Simulation summary

Formula  System  Functional  Remark  Quadrupole coupling C_Q of ¹⁷O [MHz]  Field-gradient asymmetry η
amorphous InGaZnO4 of low density (5.24 g/cm³)  O atom (neighbours Ga at 1.87 Å (which has 4 O), Ga at 1.91 Å (5 O), In at 2.14 Å (4 O); 3.65 Å from the defect) at an O vacancy (charge 0; the missing O was bonded to 2 In and 2 Zn; nearest metals In at 2.1 Å, In at 2.1 Å, Zn at 2.5 Å, Zn at 2.6 Å and Ga at 3.7 Å)  r²SCAN  such values missed their lab check; a learned potential made the glass; includes a lasting rearrangement of the glass  4.10  0.58